Compound; Symmetry; Theory; Energy of formation [eV/atom]
Al3 Mn2 V1; P4/mmm; MACE-MPA-0 (machine-learned potential); -0.27